Calculated properties

Crystal; Symmetry; Case; Functional; Isotropic part of the ¹⁷O hyperfine tensor [MHz]; Axial component of the ¹⁷O hyperfine tensor, (A∥ − A_iso)/2 [MHz]; Oxygen-17 quadrupole coupling constant (QCC) [MHz]; Voronoi atomic spin population ρ [electrons]
α-Al2O3; R-3c; Nb on Al's site, charge 0, spin 1, about C3 symmetry, nucleus: O with 3 Al at 1.84 to 2.01 Å and 1 Nb at 2.12 Å, 2.12 Å from the atom with the most spin, mean of 3 alike; PBEsol on HSE06 geometries; -0.70; -1.36; 2.49; 0.049